Computed values

Compound, Space group, Case, Method, Remark, Average outward movement of the atoms coordinating the defect site [Å], Maximum atomic displacement in the host lattice [Å]
monoclinic Zn3Cd2MgO6, No. 6, "neutral Zn_Cd defect (site 1 of 2), 24-atom simulation cell", DFT-r2SCAN, -, -0.165, 0.219
BaRuIn3, Pm-3m, "neutral In vacancy, 40-atom cell", DFT-r2SCAN, -, 0.084, 0.135
Nb3MoRu2, P4/mmm, "neutral Ru vacancy, 24-atom cell", DFT-r2SCAN, -, -0.030, 0.068
tetragonal Au2Mg4Ca, No. 136, "neutral V_Mg defect, 28-atom simulation cell", DFT-r2SCAN, -, -0.038, 0.263
hexagonal NiCrP, No. 189, "neutral V_P defect (9-fold site), 27-atom simulation cell", DFT-PBEsol, doubtful, -0.053, 0.139
hexagonal AlPtHf, No. 190, "neutral V_Al defect, 36-atom simulation cell", DFT-r2SCAN, -, -0.031, 0.115
Cd2Zn3S2Se3, Imm2, "neutral S-on-Se antisite (next to 4 Zn), 30-atom cell", DFT-r2SCAN, -, -0.088, 0.096
Na3Ba3AsSb2, P-62m, "neutral Ba-on-Na antisite, 27-atom cell", DFT-r2SCAN, -, 0.087, 0.141